Simulation summary

- initially bare AlN(10-10), after adsorbing 1.1 HCl per nm², 0.93 nm² cell: r2SCAN+rVV10 (remark: from a provisional projection) mean ICOHP of the intact back bonds to N before the modification (surface Al bonded to 1 Cl of the added atoms) -6.41 eV, mean ICOHP of the intact back bonds to N after the modification (surface Al bonded to 1 Cl of the added atoms) -5.30 eV